Computed values

SiMe3Cl adsorbed on α-quartz SiO2(0001) with 9.7 F per nm², molecular adsorption, coverage 0.70 nm⁻²
functional: r2SCAN+rVV10
minimum non-bonding separation of adsorbate Cl from surface Si: 3.58 Å
largest change in d(Si–Cl) from the free to the adsorbed molecule: 0.010 Å